Q: What does DFT-PBEsol give for H2ScTa (Pmmm)?
A: The lowest ω_opt(Γ) (< 0 if imaginary) is 142.6 1/cm.

Q: What does DFT-r2SCAN give for LaHg2 (P6/mmm) (-3% biaxial strain in the (0001) plane, other dimensions held)?
A: The lowest ω_opt(Γ) (< 0 if imaginary) is 46.29 1/cm.

Task: estimate the PET-MAD-S 1.6 (machine-learned potential) result for a sheet of SnGeO4 (-1.6% uniaxial strain along a shortest lattice vector).
Answer: lowest ω_opt(Γ) (< 0 if imaginary) 125.6 1/cm

Q: What does Stillinger-Weber (force field) give for CdS2Zn (R3m) (ε_biax = -0.5% in the (10-10) plane)?
A: The lowest ω_opt(Γ) (< 0 if imaginary) is 101.2 1/cm.

Q: What does PET-OMat-S (machine-learned potential) give for Ag3Mg5 (Amm2)?
A: The lowest ω_opt(Γ) (< 0 if imaginary) is 56.53 1/cm.

Task: estimate the DFT (LDA) result for CoLiSc2 (Fm-3m) (in the LiRhSc2 lattice) (remark: doubtful: differences from other cells or methods may come from unequal k-meshes, smearings or other settings).
Answer: lowest ω_opt(Γ) (< 0 if imaginary) 131.4 1/cm

Task: estimate the DFT-r2SCAN result for SiTi (Cmmm).
Answer: lowest ω_opt(Γ) (< 0 if imaginary) 146.5 1/cm

Task: estimate the DFT-PBE result for Mg2SSe (P3m1).
Answer: lowest ω_opt(Γ) (< 0 if imaginary) 45.25 1/cm, average ε_∞ 4.345, static refractive index n(0) averaged over directions 2.084 and n_e − n_o 0.008

Q: What does PET-OMat-S (machine-learned potential) give for HfO4W (Pc)?
A: The lowest ω_opt(Γ) (< 0 if imaginary) is 103.5 1/cm.

Task: estimate the MACE-MPA-0 (machine-learned potential) result for C4CrNbTa2V2 (Pm).
Answer: lowest ω_opt(Γ) (< 0 if imaginary) 104.7 1/cm

Q: What does SevenNet-0 (machine-learned potential) give for TaNbC2 (P-6)?
A: The lowest ω_opt(Γ) (< 0 if imaginary) is 71.72 1/cm.

Task: estimate the DFT-PBEsol result for antifluorite Mg2Pb (+2% uniaxial strain parallel to [110]).
Answer: lowest ω_opt(Γ) (< 0 if imaginary) 164.6 1/cm

Task: estimate the rVV10 result for Sn2AsBr (Amm2).
Answer: lowest ω_opt(Γ) (< 0 if imaginary) -66.09 1/cm

Task: estimate the DFT-PBEsol result for CdZn2SSe2 (P3m1) (at 0.5 GPa).
Answer: lowest ω_opt(Γ) (< 0 if imaginary) 40.73 1/cm

Q: What does DFT-r2SCAN give for Mg3O4Zn (P4/mmm) (at p = 20 GPa)?
A: The lowest ω_opt(Γ) (< 0 if imaginary) is 160.4 1/cm and the average ε_∞ is 3.296.

Task: estimate the MACE-MPA-0 (machine-learned potential) result for Ba2IrO4 (I4/mmm) (under uniaxial strain of +3% in the [100] direction, other dimensions fixed).
Answer: lowest ω_opt(Γ) (< 0 if imaginary) 63.28 1/cm